Calculated properties

With DFT-PBE, we obtain for Al2LuLaO6 (R32) (+3% biaxial strain in the (0001) plane) (remark: doubtful) an E_strained − E_unstrained of 25.05 meV/atom. With DFT-PBE, we obtain for TiZrPb2O6 (Pmm2) (+1.5% biaxial strain in the (010) plane, other dimensions held) an E_strained − E_unstrained of 3.076 meV/atom and an average in-plane stress (σxx + σyy)/2 (tensile > 0) of 2.484 GPa. Calculations on InBP2 (R3m) (+2.4% biaxial strain in the (0001) plane, other dimensions held) with DFT-PBE yield an E_strained − E_unstrained of 10.15 meV/atom and an average in-plane stress (σxx + σyy)/2 (tensile > 0) of 3.601 GPa. With vdW-DF-cx, we obtain for ZrO2 (P42/nmc) (+2% biaxial strain in the (001) plane, other dimensions held) an E_strained − E_unstrained of 15.52 meV/atom and an average in-plane stress (σxx + σyy)/2 (tensile > 0) of 10.81 GPa. With MACE-MPA-0 (machine-learned potential), we obtain for Al6P3As2Sb (C2) (+1.2% shear strain between [010] and [001]) an E_strained − E_unstrained of 0.533 meV/atom and a shearing stress of 0.624 GPa. With DFT-PBE, we obtain for Ta2LiRbO6 (Amm2) (-3% biaxial strain in the (001) plane) an E_strained − E_unstrained of 26.15 meV/atom and an average in-plane stress (σxx + σyy)/2 (tensile > 0) of -10.61 GPa. Calculations on SnTiBa2O6 (Fm-3m) (+2.25% biaxial strain in the (110) plane) with PET-OMAD-S (machine-learned potential) yield an E_strained − E_unstrained of 13.01 meV/atom and an average in-plane stress (σxx + σyy)/2 (tensile > 0) of 6.696 GPa. With PET-OMat-S (machine-learned potential), we obtain for ZnCd2MgTe4 (I-4) (+1% biaxial strain in the (001) plane, other dimensions held) an E_strained − E_unstrained of 1.610 meV/atom and an average in-plane stress (σxx + σyy)/2 (tensile > 0) of 0.746 GPa.